DFT-r2SCAN predicts that MgCu2SiSe4 (space group I-42m) (600 K) has a frequency ω at which the normalized cumulative κ_L of 100 nm grains reaches 50% of 40 1/cm and a frequency ω at which the normalized cumulative κ_L of 100 nm grains reaches 90% of 114 1/cm.

r2SCAN+rVV10 gives Ti2TeSe6 (space group C2/m) (300 K) a frequency ω at which the normalized cumulative κ_L of 100 nm grains reaches 50% of 38 1/cm and a frequency ω at which the normalized cumulative κ_L of 100 nm grains reaches 90% of 97 1/cm.